r²SCAN gives Fe3CuSb4Te4 (space group Pm, #6) (remark: not the ground state) a net moment of 0.7 μB/atom.
MGGAC predicts that K2ScInO4 (space group P-3m1) (1 + 1 superlattice) has a mean electron mass of 0.49 m_e.
PBEsol predicts that CoNiPt2 (space group Pmmm) (4 + 4 superlattice) has an energy of formation of -0.1 eV/atom.
HSE06 gives a sheet of PbSnSe2 (two layers, parallel, Pb over Sn) a computed band gap of 0.0 eV.
r²SCAN predicts that La2CoNiCu2Si4 (space group P21/m) (2 + 2 superlattice) has a mean distance from Ni to its 5 nearest neighbours of 2.372 Å and a mean distance from Co to its 5 nearest neighbours of 2.341 Å.
PBEsol gives AgCuAuInBi2 (space group Pmm2, #25) (SL with (m, n) = (1, 1)) an energy of formation of 0.0 eV/atom.
PET-MAD-S 1.6 (machine-learned potential) predicts that ReSTe (space group F-43m, #216) has an energy of formation of -0.5 eV/atom.
r²SCAN predicts that MnFeNi4Si2 (space group P4/mmm, #123) has a net moment of 1.0 μB/atom.
r²SCAN predicts that TaMoCr2C2 (space group Pm, #6) has an energy of formation of -0.1 eV/atom.
r²SCAN gives U2CuAuSn2 (space group P-3m1, #164) (SL with (m, n) = (2, 2)) a density of states within about 0.4 eV of the Fermi level of 0.887 states/eV per atom, a spin polarisation near the Fermi level of 38.97 % and a largest spin moment on one atom of 2.680 μB.
optB88-vdW gives copper sesquioxide (space group Fdd2, #43) (remark: doubtful: the gap is so narrow that the bands may be crossed or inverted) a computed band gap of 0.1 eV.
r²SCAN gives Pd2In3 (space group P-3m1, #164) a volume of 20 Å³/atom.